Calculated properties

gaseous AsH2(NEtMe), name: (ethylmethylamino)arsine; G0W0@ωB97X-D3(BJ)//ωB97X-D3(BJ) (remark: not checked against measurements); binding energy of occupied level 12 (counted from the highest, with levels of like energy grouped): 20.7 eV; binding energy of occupied level 13 (counted from the highest, with levels of like energy grouped): 21.9 eV; binding energy of occupied level 14 (counted from the highest, with levels of like energy grouped): 24.0 eV; binding energy of occupied level 15 (counted from the highest, with levels of like energy grouped): 27.8 eV